DFT results

Compound  Space group  Functional  Mass density [g/cm^3]  Signed distance to the hull of all other phases (positive above) [meV per atom]  Cohesive energy [eV per atom]
NiCs3Cl5  I4/mcm  PBE  3.20  33  3.12